compound; symmetry; system; method; calculated band gap [eV]
LiKO; Cmce; under +2.25% shear between [100] and [010]; LDA; 2.97